Relaxed structures from a DFT study of these cases:
- an O vacancy with added F near the interface of amorphous HfO2 on amorphous SiO2 (model 2)
- an O vacancy near the interface of amorphous HfO2 on amorphous SiO2 (model 2)

They can include metastable forms and reference structures, such as a clean host or a free molecule. Learned potentials proposed many of the starting structures, and made any amorphous part.

A periodic cell (FHf40O150Si35, charge +1, net moment 2 μB), relaxed in r2SCAN:
226
Lattice="11 0 0 0 11 0 0 0 24.807" pbc="T T T"
Hf 7.662 1.768 0.3
O 4.91 9.384 0.41
O 2.373 9.899 0.42
O 7.224 8.05 0.532
Hf 1.359 0.742 0.643
O 0.685 7.663 0.691
O 8.654 3.344 1.04
Hf 6.604 4.533 1.052
O 5.28 6.19 1.127
Hf 8.604 9.29 1.317
O 4.509 3.855 1.385
Hf 10.472 4.194 1.482
Hf 4.469 1.875 1.6
O 0.243 2.217 1.626
Hf 3.317 5.56 1.565
O 8.202 0.238 1.73
Hf 5.356 8.058 1.819
O 3.321 7.755 1.923
O 6.473 2.252 2.009
O 1.511 4.507 2.127
Hf 1.495 8.703 2.122
O 0.625 10.673 2.219
O 9.907 8.555 2.519
O 2.704 1.277 2.576
O 7.326 5.278 2.658
O 5.053 0.303 2.868
O 6.78 9.248 2.856
O 10.204 5.502 2.994
Hf 7.011 0.39 3.344
Hf 0.644 1.393 3.512
O 3.242 5.66 3.623
O 1.135 7.259 3.585
O 5.369 7.23 3.914
Hf 1.238 5.181 3.989
Hf 10.091 7.311 4.028
O 2.263 9.656 4.143
Hf 3.588 0.208 4.291
O 10.975 3.206 4.348
Hf 7.164 5.556 4.547
O 7.53 1.79 4.696
O 10.187 0.767 4.78
O 8.213 7.33 4.777
O 7.862 10.163 4.92
O 1.964 1.34 5.033
O 4.452 1.911 5.049
O 5.485 4.458 5.016
Hf 6.436 8.632 5.008
O 10.694 8.882 5.286
O 4.951 10.032 5.262
O 8.091 4.089 5.398
Hf 4.221 6.037 5.363
O 10.949 5.975 5.484
Hf 9.419 2.602 5.633
O 2.409 4.553 5.617
Hf 6.163 2.705 5.943
Hf 1.644 8.975 5.928
O 6.255 6.713 6.14
Hf 9.449 10.371 6.119
Hf 2.895 2.753 6.191
O 3.031 7.508 6.194
O 2.809 10.423 6.848
O 6.037 0.927 7.063
O 8.898 1.092 7.109
O 6.328 8.974 7.061
O 9.985 3.803 7.217
O 4.518 3.146 7.254
Hf 0.049 5.557 7.373
O 0.312 10.126 7.458
Hf 4.862 10.29 7.535
O 4.379 5.708 7.617
O 8.911 8.967 7.577
O 7.153 3.268 7.745
O 0.981 7.528 7.734
O 1.813 2.17 7.752
Hf 7.452 7.4 7.768
O 9.397 6.507 8.057
O 1.828 5.027 8.21
Hf 2.969 6.855 8.312
Hf 1.695 0.223 8.587
Hf 7.313 1.254 8.686
Hf 10.512 8.546 8.729
Hf 5.322 4.17 8.794
O 7.013 5.556 8.792
O 3.889 8.665 8.787
Hf 8.704 4.289 8.921
O 3.601 0.533 9.064
O 6.079 10.658 9.198
Hf 1.516 3.428 9.468
O 10.706 4.603 9.482
O 7.067 8.094 9.534
O 5.872 2.378 9.688
O 8.793 2.429 9.692
O 0.557 1.571 9.766
O 3.51 3.472 9.944
O 1.52 9.53 9.988
O 10.231 10.082 10.194
O 8.237 0.001 10.341
O 2.89 6.736 10.37
O 10.68 7.424 10.445
O 5.155 5.36 10.464
Hf 4.42 1.368 10.764
O 8.635 5.358 10.783
Hf 3.459 8.685 10.822
Hf 9.921 1.088 10.887
Hf 6.817 6.461 10.925
Hf 6.489 9.617 10.877
O 4.502 10.347 11.246
O 1.472 4.48 11.251
O 5.278 7.986 11.301
Hf 10.612 5.397 11.383
Hf 3.474 4.977 11.605
O 2.732 1.708 11.827
O 7.89 8.07 11.818
Hf 0.248 8.906 11.778
O 6.111 1.11 11.929
O 10.014 3.341 11.956
O 0.42 0.408 12.239
O 2.145 8.942 12.618
O 8.684 1.332 12.713
O 4.783 3.864 12.703
O 6.492 5.88 12.788
O 0.351 6.93 12.768
Si 1.69 1.177 12.95
O 7.265 10.119 12.922
Si 7.156 0.754 13.043
O 7.476 3.521 13.041
Si 8.956 2.944 13.11
O 9.813 9.319 13.052
O 2.786 5.94 13.234
Si 8.299 8.825 13.167
Si 6.142 4.436 13.382
O 2.497 0.157 13.924
O 0.43 4.81 13.944
Si 1.339 6.167 13.874
O 1.181 2.337 13.962
Si 2.386 9.581 14.141
O 6.845 1.151 14.549
O 9.675 3.02 14.546
O 7.918 8.112 14.532
Si 0.249 3.395 14.729
O 3.75 8.939 14.677
O 6.068 4.46 15
O 1.146 9.296 15.158
O 1.401 6.791 15.371
O 8.345 5.748 15.61
O 5.959 9.948 15.688
Si 8.526 7.353 15.826
Si 6.128 0.533 15.857
O 10.053 7.8 15.915
O 4.671 1.212 16.036
Si 4.681 8.997 15.99
Si 0.629 8.043 16.078
Si 7.152 4.77 16.157
O 0.555 3.573 16.296
O 5.205 7.523 16.325
O 7.752 3.393 16.729
O 7.035 0.902 17.143
O 2.866 2.768 17.058
O 7.688 7.773 17.149
O 3.848 9.576 17.239
Si 4.188 1.95 17.406
O 6.413 5.502 17.398
Si 6.242 7.093 17.498
Si 1.434 3.255 17.611
O 0.878 8.241 17.661
Si 7.005 2.411 17.762
O 5.441 2.838 17.923
O 0.69 2.144 18.546
O 3.855 0.864 18.553
O 1.734 4.539 18.567
Si 3.605 10.284 18.674
O 5.674 7.528 18.911
Si 0.825 9.057 19.078
O 2.107 9.997 19.107
O 7.755 2.441 19.167
O 10.557 10.06 19.24
O 9.284 4.507 19.298
O 4.579 9.711 19.815
O 8.231 10.968 20.069
Si 0.412 2.082 20.151
Si 2.041 4.467 20.164
Si 5.241 8.316 20.239
Si 8.315 1.545 20.378
O 0.791 8.116 20.39
Si 9.467 9.986 20.437
O 3.541 3.945 20.486
O 8.998 8.457 20.453
O 9.881 1.887 20.567
Si 8.927 5.22 20.739
O 7.695 6.274 20.658
F 1.235 0.903 20.79
O 0.977 3.435 20.822
O 1.876 5.884 20.867
O 10.277 6.019 21.029
O 4.285 7.357 21.111
O 6.529 8.649 21.139
Si 0.646 6.812 21.326
Si 7.85 7.748 21.306
O 5.96 4.103 21.568
O 7.407 1.907 21.663
Si 4.383 3.98 21.865
O 8.557 4.194 21.928
O 9.982 10.328 21.931
Si 7.205 3.386 22.305
O 4.182 2.509 22.592
O 3.972 5.313 22.722
Si 4.3 6.925 22.675
O 0.716 7.073 22.91
O 8.233 7.636 22.88
O 3.844 10.762 23.183
O 5.767 7.08 23.314
O 3.41 8.086 23.432
Si 9.927 10.812 23.466
Si 4.191 1.284 23.633
O 0.327 0.524 23.844
O 8.75 0.881 23.771
O 6.891 3.24 23.891
Si 7.214 7.07 24.008
Si 3.638 9.488 24.239
Si 0.873 6.47 24.42
O 9.628 9.608 24.521
O 7.599 5.636 24.562
O 5.483 1.23 24.661
O 10.792 5.28 24.719
O 2.341 5.847 24.704
O 3.075 1.685 24.793

A periodic cell (FHf40O150Si35, charge +1), relaxed in r2SCAN:
226
Lattice="11 0 0 0 11 0 0 0 24.807" pbc="T T T"
Hf 7.654 1.755 0.303
O 4.901 9.371 0.402
O 2.367 9.893 0.416
O 7.222 8.039 0.521
Hf 1.352 0.735 0.641
O 0.683 7.667 0.672
O 8.656 3.331 1.03
Hf 6.592 4.522 1.042
O 5.269 6.179 1.112
Hf 8.596 9.278 1.323
O 4.494 3.849 1.377
Hf 10.465 4.187 1.478
Hf 4.463 1.868 1.592
O 0.239 2.212 1.622
Hf 3.307 5.551 1.561
O 8.193 0.23 1.731
Hf 5.353 8.043 1.809
O 3.312 7.744 1.916
O 6.464 2.262 1.996
O 1.504 4.502 2.116
Hf 1.483 8.698 2.128
O 0.618 10.664 2.214
O 9.907 8.534 2.514
O 2.699 1.266 2.568
O 7.327 5.275 2.638
O 6.782 9.231 2.84
O 5.051 0.299 2.856
O 10.195 5.484 2.995
Hf 7.006 0.375 3.349
Hf 0.64 1.387 3.51
O 3.235 5.648 3.615
O 1.127 7.239 3.562
O 5.363 7.217 3.893
Hf 1.232 5.163 3.988
Hf 10.09 7.296 4.035
O 2.259 9.639 4.138
Hf 3.582 0.197 4.282
O 10.98 3.2 4.343
Hf 7.157 5.532 4.53
O 7.528 1.778 4.685
O 10.183 0.759 4.768
O 8.21 7.307 4.787
O 7.865 10.145 4.905
O 1.96 1.33 5.029
O 4.446 1.893 5.049
O 5.477 4.437 4.99
Hf 6.434 8.611 4.989
O 4.961 10.023 5.231
O 10.699 8.873 5.276
O 8.086 4.074 5.389
Hf 4.219 6.019 5.365
O 10.96 5.969 5.482
Hf 9.418 2.59 5.631
O 2.412 4.542 5.614
Hf 6.163 2.69 5.941
Hf 1.644 8.965 5.939
O 6.238 6.681 6.116
Hf 9.45 10.36 6.112
Hf 2.893 2.738 6.195
O 3.036 7.497 6.186
O 2.813 10.414 6.836
O 6.037 0.918 7.042
O 6.319 8.935 7.032
O 8.904 1.08 7.095
O 4.522 3.143 7.248
O 9.991 3.797 7.199
Hf 0.065 5.545 7.38
O 0.319 10.109 7.459
Hf 4.866 10.278 7.503
O 4.38 5.696 7.612
O 8.903 8.956 7.552
O 7.155 3.249 7.741
Hf 7.461 7.364 7.735
O 0.99 7.523 7.73
O 1.826 2.166 7.761
O 9.405 6.497 8.04
O 1.842 5.016 8.221
Hf 2.97 6.847 8.315
Hf 1.714 0.205 8.606
Hf 7.314 1.237 8.692
Hf 10.494 8.545 8.723
Hf 5.33 4.152 8.797
O 7.013 5.537 8.762
O 3.916 8.65 8.771
Hf 8.715 4.267 8.913
O 3.622 0.534 9.058
O 6.092 10.598 9.12
Hf 1.517 3.403 9.486
O 10.717 4.587 9.464
O 7.108 8.066 9.503
O 5.88 2.353 9.695
O 8.827 2.414 9.675
O 0.548 1.542 9.758
O 3.521 3.468 9.949
O 1.643 9.541 9.989
O 10.276 10.012 10.19
O 8.12 0.073 10.34
O 2.914 6.748 10.369
O 10.73 7.412 10.425
O 5.173 5.346 10.461
O 8.642 5.375 10.741
Hf 9.892 0.984 10.848
Hf 4.417 1.386 10.791
Hf 3.491 8.699 10.819
Hf 6.545 9.604 10.807
Hf 6.831 6.454 10.908
O 1.482 4.492 11.246
O 4.579 10.355 11.211
O 5.309 7.972 11.277
Hf 10.62 5.41 11.367
Hf 3.473 5.004 11.604
O 2.688 1.712 11.79
O 7.906 8.08 11.796
Hf 0.263 8.914 11.757
O 10.01 3.445 11.98
O 5.998 1.245 12.081
O 0.408 0.374 12.225
O 2.168 8.937 12.609
O 8.673 1.373 12.656
O 4.771 3.916 12.726
O 6.517 5.899 12.784
O 0.337 6.916 12.778
Si 1.669 1.165 12.927
O 7.266 10.155 12.86
Si 7.149 0.791 13.043
O 9.819 9.329 13.028
Si 8.959 2.975 13.099
O 7.471 3.54 13.066
Si 8.297 8.857 13.141
O 2.788 5.971 13.228
Si 6.142 4.464 13.393
O 2.516 0.162 13.886
O 1.158 2.311 13.947
Si 1.342 6.172 13.883
O 0.479 4.798 14.005
Si 2.405 9.589 14.126
O 9.673 3.014 14.541
O 7.911 8.156 14.513
O 6.965 1.112 14.591
Si 0.25 3.372 14.739
O 3.774 8.965 14.672
O 6.068 4.498 15.011
O 1.163 9.324 15.146
O 1.408 6.822 15.372
O 8.35 5.784 15.593
O 5.981 9.953 15.726
Si 8.527 7.392 15.803
Si 6.188 0.534 15.878
O 10.054 7.843 15.89
O 4.736 1.236 16.033
Si 4.692 9.008 15.994
Si 0.631 8.075 16.063
Si 7.169 4.799 16.154
O 0.551 3.496 16.314
O 5.207 7.529 16.324
O 7.769 3.416 16.718
O 2.894 2.757 17.058
O 7.693 7.805 17.133
O 7.075 0.916 17.177
O 3.844 9.577 17.239
Si 4.229 1.956 17.404
O 6.442 5.522 17.406
Si 6.255 7.111 17.492
Si 1.453 3.217 17.617
O 0.871 8.276 17.649
Si 7.038 2.437 17.762
O 5.472 2.851 17.942
O 3.894 0.865 18.546
O 0.738 2.107 18.577
O 1.742 4.516 18.558
Si 3.611 10.292 18.672
O 5.685 7.545 18.905
Si 0.825 9.084 19.068
O 2.106 10.026 19.102
O 7.805 2.469 19.166
O 10.556 10.083 19.247
O 9.295 4.446 19.349
O 4.568 9.709 19.823
O 8.232 10.991 20.082
Si 0.446 2.07 20.179
Si 2.05 4.463 20.152
Si 5.241 8.317 20.236
Si 8.347 1.568 20.388
O 0.792 8.13 20.375
O 8.99 8.466 20.438
Si 9.462 9.994 20.437
O 3.555 3.957 20.48
O 9.915 1.873 20.596
O 7.703 6.274 20.632
Si 8.926 5.203 20.719
F 1.265 0.901 20.843
O 1.002 3.433 20.837
O 1.871 5.891 20.833
O 10.271 6.031 21.044
O 4.286 7.349 21.102
O 6.527 8.645 21.141
Si 0.652 6.823 21.301
Si 7.85 7.742 21.291
O 5.96 4.122 21.586
O 7.429 1.946 21.658
Si 4.381 3.983 21.866
O 9.978 10.312 21.937
O 8.558 4.236 21.97
Si 7.209 3.413 22.322
O 4.18 2.508 22.586
O 3.957 5.314 22.723
Si 4.298 6.924 22.667
O 0.714 7.066 22.892
O 8.233 7.623 22.866
O 3.836 10.757 23.177
O 5.762 7.078 23.308
O 3.401 8.081 23.423
Si 9.914 10.8 23.469
Si 4.183 1.279 23.626
O 0.31 0.518 23.849
O 8.73 0.864 23.765
O 6.879 3.236 23.9
Si 7.214 7.062 23.996
Si 3.628 9.483 24.232
Si 0.86 6.467 24.411
O 7.59 5.627 24.55
O 9.617 9.597 24.525
O 5.475 1.22 24.654
O 10.774 5.286 24.713
O 2.324 5.837 24.694
O 3.066 1.681 24.785

A periodic cell (FHf40O150Si35, charge +1), relaxed in r2SCAN:
226
Lattice="11 0 0 0 11 0 0 0 24.807" pbc="T T T"
O 3.05 1.73 0.067
Hf 7.646 1.774 0.323
O 4.883 9.435 0.439
O 7.165 8.109 0.481
O 2.351 9.926 0.459
Hf 1.341 0.757 0.694
O 0.745 7.652 0.661
O 8.666 3.353 1.006
Hf 6.616 4.58 1.046
O 5.294 6.216 1.149
Hf 8.591 9.278 1.314
O 4.555 3.862 1.472
Hf 10.498 4.201 1.466
Hf 3.357 5.553 1.642
O 8.208 0.229 1.722
Hf 4.473 1.874 1.662
O 0.232 2.228 1.674
Hf 5.347 8.091 1.829
O 3.323 7.769 1.966
O 6.497 2.194 2.058
Hf 1.478 8.699 2.141
O 1.532 4.495 2.155
O 0.607 10.671 2.256
O 9.904 8.506 2.494
O 2.7 1.27 2.624
O 7.384 5.281 2.658
O 5.046 0.275 2.895
O 6.799 9.237 2.851
O 10.219 5.476 2.995
Hf 7.014 0.389 3.347
Hf 0.648 1.392 3.557
O 1.126 7.24 3.582
O 3.235 5.671 3.681
O 5.387 7.214 3.918
Hf 1.231 5.16 4.019
Hf 10.09 7.291 4.034
O 2.26 9.633 4.157
Hf 3.582 0.181 4.327
O 10.992 3.199 4.397
Hf 7.165 5.526 4.545
O 7.539 1.77 4.713
O 10.188 0.756 4.798
O 8.221 7.299 4.817
O 7.878 10.14 4.919
O 5.484 4.431 5
Hf 6.454 8.61 5.01
O 1.963 1.319 5.077
O 4.451 1.895 5.064
O 10.7 8.866 5.274
O 4.967 10.004 5.264
O 8.095 4.071 5.411
Hf 4.241 6.022 5.41
O 10.948 5.967 5.498
Hf 9.421 2.581 5.661
O 2.402 4.543 5.655
Hf 6.172 2.688 5.957
Hf 1.645 8.948 5.95
O 6.25 6.664 6.144
Hf 9.458 10.342 6.125
Hf 2.906 2.74 6.215
O 3.053 7.494 6.219
O 2.825 10.399 6.839
O 6.036 0.91 7.053
O 8.909 1.058 7.119
O 6.341 8.918 7.053
O 10.006 3.779 7.229
O 4.536 3.144 7.271
Hf 0.082 5.525 7.391
O 0.337 10.091 7.461
Hf 4.875 10.26 7.514
O 8.919 8.927 7.563
O 4.399 5.692 7.652
Hf 7.48 7.338 7.747
O 1 7.502 7.738
O 1.857 2.158 7.785
O 7.167 3.238 7.754
O 9.416 6.463 8.057
O 1.859 5.005 8.247
Hf 2.978 6.835 8.342
Hf 1.731 0.191 8.608
Hf 7.33 1.217 8.688
Hf 10.511 8.524 8.735
Hf 5.348 4.133 8.83
O 7.034 5.514 8.804
O 3.932 8.635 8.793
Hf 8.74 4.26 8.938
O 3.646 0.505 9.056
O 6.114 10.576 9.125
Hf 1.54 3.392 9.508
O 10.739 4.579 9.495
O 7.125 8.028 9.519
O 5.907 2.332 9.72
O 8.834 2.394 9.661
O 0.568 1.531 9.759
O 3.547 3.458 9.98
O 1.657 9.526 9.985
O 10.286 10.014 10.171
O 8.133 0.054 10.345
O 2.942 6.732 10.398
O 10.744 7.404 10.431
O 5.202 5.311 10.51
Hf 9.9 0.998 10.835
Hf 4.451 1.346 10.79
O 8.675 5.348 10.793
Hf 3.513 8.683 10.841
Hf 6.574 9.562 10.8
Hf 6.858 6.422 10.947
O 4.621 10.326 11.211
O 1.511 4.482 11.262
O 5.33 7.942 11.3
Hf 10.653 5.403 11.408
Hf 3.493 4.994 11.64
O 2.711 1.647 11.757
O 7.946 8.04 11.804
Hf 0.272 8.952 11.758
O 10.029 3.325 11.907
O 0.42 0.334 12.205
O 5.982 1.23 12.151
O 8.678 1.319 12.637
O 2.189 8.983 12.603
O 4.769 3.931 12.804
O 6.547 5.882 12.837
O 0.36 7.021 12.759
Si 1.671 1.15 12.89
O 7.254 10.1 12.852
Si 7.167 0.734 13.047
Si 8.948 2.929 13.03
O 7.468 3.502 12.97
O 9.817 9.346 13.04
Si 8.314 8.824 13.15
O 2.762 5.969 13.262
Si 6.181 4.432 13.419
O 1.153 2.383 13.796
O 0.342 4.871 13.754
O 2.464 0.194 13.936
Si 1.302 6.219 13.857
Si 2.414 9.609 14.13
O 9.655 3.038 14.479
O 7.932 8.105 14.517
O 7.108 1.008 14.615
Si 0.227 3.443 14.552
O 3.816 9.009 14.624
O 6.214 4.377 15.04
O 1.194 9.274 15.153
O 1.298 6.762 15.388
O 8.41 5.77 15.687
O 6.033 9.872 15.789
Si 6.293 0.451 15.882
O 4.84 1.158 15.92
Si 8.518 7.392 15.85
O 10.024 7.91 15.981
Si 4.679 8.997 15.983
O 0.681 3.717 16.063
Si 0.616 8.071 16.099
Si 7.243 4.753 16.226
O 5.133 7.496 16.314
O 3.17 2.985 16.636
O 7.874 3.421 16.893
O 7.621 7.797 17.141
O 7.136 0.873 17.193
Si 4.289 1.977 17.2
Si 1.675 3.198 17.218
O 3.764 9.586 17.175
O 6.418 5.499 17.404
Si 6.187 7.082 17.48
O 1.359 1.69 17.731
O 0.895 8.301 17.678
Si 7.059 2.377 17.816
O 5.499 2.821 17.844
O 3.765 0.938 18.338
F 10.324 2.417 18.4
O 1.778 4.332 18.375
Si 3.559 10.352 18.588
O 5.574 7.503 18.885
Si 0.823 9.087 19.117
O 2.12 10.026 19.19
O 7.584 2.341 19.314
O 10.558 10.098 19.305
O 9.509 4.372 19.728
O 4.634 9.821 19.674
Si 10.337 2.989 19.886
Si 1.927 4.281 19.987
Si 5.177 8.386 20.166
O 8.151 10.928 20.271
O 0.776 8.08 20.39
O 8.987 8.478 20.445
O 0.815 3.196 20.471
O 3.394 3.837 20.498
Si 9.471 10.003 20.501
Si 8.063 1.494 20.59
O 1.608 5.705 20.624
O 7.716 6.265 20.592
O 9.602 1.954 20.862
Si 8.928 5.253 20.954
O 4.158 7.527 21.082
O 6.485 8.635 21.06
Si 7.814 7.755 21.245
Si 0.632 6.771 21.332
O 10.149 6.159 21.442
O 5.813 4.202 21.648
O 7.109 1.934 21.813
Si 4.224 4.033 21.872
O 10.051 10.315 21.974
O 8.393 4.246 22.103
Si 7.023 3.454 22.411
O 3.763 5.427 22.586
Si 4.21 7.01 22.626
O 4.077 2.595 22.675
O 8.135 7.681 22.835
O 1.008 7.007 22.88
O 3.791 10.833 23.219
O 5.689 7.035 23.267
O 3.394 8.161 23.457
Si 9.924 10.838 23.493
Si 4.142 1.348 23.69
O 8.706 0.877 23.759
O 0.3 0.582 23.894
O 6.758 3.303 24.006
Si 7.138 7.111 23.971
Si 3.613 9.548 24.27
Si 0.981 6.446 24.412
O 9.636 9.623 24.539
O 7.582 5.704 24.557
O 5.449 1.256 24.695
O 10.877 5.268 24.691
O 2.43 5.82 24.766

A periodic cell (FHf40O150Si35, charge +1), relaxed in r2SCAN:
226
Lattice="11 0 0 0 11 0 0 0 24.807" pbc="T T T"
O 3.129 1.687 0.035
Hf 7.709 1.778 0.314
O 7.25 8.074 0.514
O 4.952 9.408 0.459
O 2.416 9.903 0.468
Hf 1.41 0.751 0.687
O 0.743 7.657 0.737
O 8.706 3.352 1.056
Hf 6.659 4.539 1.087
O 5.336 6.193 1.179
Hf 8.653 9.296 1.28
O 4.566 3.851 1.451
Hf 10.53 4.208 1.476
Hf 4.522 1.871 1.641
Hf 3.382 5.558 1.626
O 8.244 0.229 1.727
O 0.286 2.228 1.658
Hf 5.405 8.071 1.849
O 6.534 2.233 2.043
O 3.373 7.769 1.974
O 1.56 4.507 2.166
Hf 1.549 8.714 2.156
O 0.653 10.678 2.252
O 9.921 8.554 2.514
O 2.746 1.271 2.608
O 7.388 5.278 2.698
O 5.1 0.301 2.916
O 6.814 9.249 2.889
O 10.259 5.513 2.989
Hf 7.063 0.39 3.352
Hf 0.663 1.396 3.545
O 1.164 7.286 3.648
O 3.265 5.688 3.672
Hf 1.258 5.195 4.016
O 5.412 7.227 3.96
Hf 10.105 7.318 4.024
O 2.296 9.662 4.154
Hf 3.62 0.211 4.322
O 10.998 3.207 4.39
Hf 7.191 5.578 4.576
O 7.546 1.794 4.723
O 10.197 0.769 4.805
O 8.238 7.346 4.795
O 4.463 1.937 5.05
O 5.507 4.478 5.031
Hf 6.467 8.64 5.05
O 7.877 10.172 4.958
O 1.985 1.327 5.061
O 10.698 8.886 5.295
O 4.96 10.021 5.318
O 8.115 4.099 5.411
Hf 4.248 6.054 5.402
O 10.935 5.968 5.498
O 2.422 4.562 5.641
Hf 9.431 2.608 5.656
Hf 6.173 2.735 5.939
Hf 1.654 8.967 5.915
Hf 9.47 10.365 6.15
Hf 2.91 2.762 6.198
O 6.293 6.721 6.195
O 3.048 7.518 6.225
O 2.82 10.4 6.864
O 6.012 0.938 7.073
O 8.895 1.088 7.13
O 6.353 8.983 7.112
O 4.527 3.171 7.259
O 9.996 3.783 7.261
Hf 0.025 5.549 7.384
O 0.316 10.164 7.443
O 4.386 5.733 7.65
O 8.935 8.967 7.63
Hf 4.877 10.281 7.566
O 7.164 3.274 7.737
O 0.977 7.528 7.731
O 1.829 2.16 7.757
Hf 7.465 7.406 7.834
O 9.384 6.479 8.085
O 1.817 5.043 8.209
Hf 2.958 6.861 8.335
Hf 1.699 0.227 8.566
Hf 7.307 1.288 8.632
Hf 5.31 4.19 8.824
Hf 10.568 8.55 8.761
O 7.027 5.541 8.863
O 3.849 8.68 8.851
O 3.635 0.499 9.033
Hf 8.719 4.292 8.99
O 6.178 10.675 9.255
Hf 1.527 3.452 9.458
O 10.7 4.588 9.544
O 7.021 8.072 9.599
O 5.882 2.405 9.678
O 8.746 2.387 9.702
O 0.568 1.593 9.772
O 3.516 3.484 9.935
O 1.285 9.552 9.951
O 9.936 10.188 10.21
O 2.858 6.728 10.391
O 8.558 10.75 10.392
O 5.139 5.364 10.51
O 10.599 7.48 10.471
Hf 4.475 1.303 10.701
O 8.648 5.325 10.873
Hf 3.439 8.64 10.885
Hf 9.995 1.253 10.97
Hf 6.83 6.419 10.984
Hf 6.45 9.578 10.971
O 1.489 4.46 11.242
O 4.481 10.316 11.257
O 5.236 7.967 11.384
Hf 10.645 5.345 11.531
O 6.326 0.885 11.686
O 2.801 1.58 11.735
Hf 3.462 4.946 11.661
Hf 0.208 8.918 11.819
O 9.97 3.208 11.908
O 7.849 8.04 11.885
O 0.433 0.415 12.222
O 2.115 9.029 12.612
O 4.755 3.803 12.737
O 0.384 7.008 12.733
O 8.694 1.281 12.825
O 6.457 5.833 12.837
Si 1.717 1.227 12.894
O 7.406 3.435 12.891
Si 7.158 0.701 13.024
O 7.243 10.063 13.019
Si 8.902 2.932 13.117
O 9.777 9.314 13.092
Si 8.281 8.78 13.24
O 2.728 5.896 13.269
Si 6.133 4.365 13.387
O 1.259 2.612 13.561
O 0.246 4.845 13.691
Si 1.253 6.13 13.877
O 2.418 0.233 13.971
Si 2.302 9.651 14.165
O 6.554 1.185 14.406
O 9.588 3.232 14.503
O 7.912 8.047 14.589
Si 0.254 3.235 14.728
O 3.642 8.966 14.704
O 6.17 4.33 15
O 1.052 9.319 15.145
O 1.29 6.808 15.348
F 0.202 1.81 15.557
O 5.863 9.941 15.638
O 8.36 5.734 15.723
Si 5.944 0.538 15.764
Si 8.494 7.342 15.926
O 4.465 1.14 15.992
O 0.858 4.113 15.991
Si 4.598 8.991 15.999
O 9.997 7.85 16.066
Si 0.585 8.07 16.099
Si 7.168 4.731 16.207
O 5.128 7.512 16.298
O 7.749 3.398 16.891
O 6.891 0.93 17.006
O 2.621 2.57 17.116
O 7.586 7.761 17.202
O 3.807 9.542 17.288
Si 4.031 1.897 17.371
Si 1.346 3.506 17.407
O 6.316 5.475 17.362
Si 6.135 7.058 17.487
Si 6.827 2.383 17.738
O 5.272 2.874 17.743
O 0.94 8.29 17.665
O 0.114 2.744 18.16
O 1.888 4.625 18.479
O 3.92 0.833 18.582
Si 3.603 10.269 18.723
O 5.527 7.434 18.901
Si 0.837 9.074 19.1
O 7.361 2.253 19.225
O 2.096 10.057 19.197
O 10.552 10.055 19.247
Si 10.553 3.079 19.636
O 9.525 4.352 19.561
O 4.574 9.666 19.852
Si 2.036 4.439 20.091
Si 5.206 8.248 20.243
O 8.168 10.894 20.179
O 9.723 1.893 20.34
Si 8.149 1.487 20.384
O 0.821 8.096 20.392
O 3.484 3.865 20.541
O 9.063 8.466 20.518
Si 9.493 10.004 20.468
O 0.848 3.424 20.56
O 7.817 6.23 20.553
Si 9.041 5.206 20.846
O 1.852 5.829 20.854
O 6.545 8.532 21.078
O 4.251 7.337 21.165
O 10.283 6.087 21.319
Si 7.896 7.689 21.265
Si 0.704 6.822 21.38
O 5.945 4.115 21.608
O 7.393 1.915 21.748
Si 4.363 3.961 21.891
O 10.08 10.408 21.923
O 8.548 4.23 22.042
Si 7.195 3.41 22.356
O 4.209 2.491 22.631
O 3.94 5.291 22.746
Si 4.3 6.897 22.722
O 8.225 7.583 22.855
O 0.913 7.128 22.951
O 3.878 10.759 23.225
O 5.778 7.007 23.344
O 3.466 8.084 23.501
Si 10 10.846 23.467
Si 4.236 1.276 23.675
O 8.825 0.91 23.799
O 0.4 0.54 23.876
O 6.883 3.266 23.95
Si 7.234 7.054 24.015
Si 3.681 9.49 24.286
Si 0.968 6.487 24.447
O 9.686 9.614 24.491
O 7.661 5.654 24.624
O 5.531 1.22 24.698
O 10.884 5.289 24.713
O 2.426 5.856 24.769
